Q: What does optB86b-vdW on r2SCAN geometries give for dissolved Be in Ta2N (P-31m) (rich limits set by the pure elements or spontaneous vacancies, ignoring other compounds) (remark: the same calculation in r2SCAN missed its lab check)?
A: The Q (V_Ta mechanism, equilibrium, Ta-rich, from the most stable site) is 6.81 eV and the Q (V_Ta mechanism, equilibrium, N-rich, from the most stable site) is 3.92 eV.

Task: estimate the PBEsol on r2SCAN geometries result for Mo solute in TaN (P6̄2m) (element-rich limits at μ_i = μ_i(pure element) or where a vacancy formation energy reaches zero, other compounds neglected) (remark: the same calculation in r2SCAN missed its lab check; may not be converged with the cell's size; this route is in doubt).
Answer: Q (V_Ta mechanism, equilibrium, Ta-rich, from the most stable site) 7.00 eV and Q (V_Ta mechanism, equilibrium, N-rich, from the most stable site) 4.31 eV